Computed values

[r²SCAN] tantalum at the coincidence-lattice interface of ruthenium (0001) with the titanium-terminated (111) face of TiN, interfacial solute density of one atom per 1.01 nm², 16:13 surface cells in coincidence at 13.9°, TiN side strained by 0.3% and 0.3% (remark: this method missed its lab check; an idealized interface, with no sites tried inside the TiN; the conductor would break within itself first): Rice-Wang ΔW_sep per solute, solute retained on the cleaved Ru surface (< 0 embrittling) = -0.36 eV, change in work of separation per unit area (solute on the Ru fracture surface) = -0.06 J/m^2